Calculated properties

Q: What does r2SCAN give for the (001) face of monoclinic Ba₂Mg₂ScBi₄ (C2/m) (7.2 Å thick film)?
A: The vacuum work function is 2.89 eV.

Task: estimate the r2SCAN-L result for the (0001) face of rhombohedral RhPd₃As₈ (R3̄) (6.9 Å thick film) (remark: doubtful: the cells may differ in a second way, such as a distortion that only some of them made, so their differences needn't come from the stated change).
Answer: vacuum work function 4.78 eV